Simulation summary

1. B-niobia, Cl interstitial: HSE distance from the Cl atom to its nearest neighbour, O (charge +5) 1.49 Å, distance from the Cl atom to its nearest neighbour, O (charge +1) 1.72 Å, distance from the Cl atom to its nearest neighbour, Nb (charge -1) 2.45 Å
2. H-terminated GaN(0001) apart from the reaction site, reaction H2(g) + CH3* → H* + CH4(g) (exchange with a surface group; the molecule's H atom bonds to the surface group's C atom, and the rest of the molecule stays on the surface) at a surface Ga atom, 3/4 ML H, with an H-terminated Ga neighbour, 1.05 nm² supercell: transition-state theory on HSE06-D3(BJ)//r2SCAN+rVV10 (remark: not checked against measurements) log10 of the rate of crossing the barrier in s⁻¹ (from the gas at 1 Torr, per free site, 700 °C) -0.7, log10 of the rate of crossing the barrier in s⁻¹ (from the gas at 1 Torr, per free site, 900 °C) -0.1, log10 of the rate of crossing the barrier in s⁻¹ (from the gas at 1 Torr, per free site, 1100 °C) 0.4
3. pristine Mo(110), C atom (in CH3; bonded to 3 H, and to 3 Mo of the surface) of the adsorbed product of the step OMe* → O* + CH3* (earlier: OMe is adsorbed alone), adsorbed at a surface density of 0.89 × 10¹⁴ per cm²: PBEsol ΔSCF on r2SCAN+rVV10 geometries (remark: not checked against measurements; the product may have lower forms) core-level C 1s binding-energy shift (relative to C bonded to 3 H and O in gaseous MeOH, after adding the adsorbate-free surface's work function) -3.51 eV
4. the gas-phase dissociative ionization e⁻ + Al(tBu)Cl2 → Al(tBu)Cl + Cl⁺ + 2 e⁻: ωB97M-V//ωB97X-D3(BJ) (remark: not checked against measurements) thermochemical threshold energy at 0 K 18.10 eV